InGaAl2P3As in Cm by LDA+SOC => theoretical Eg^dir 1.446 eV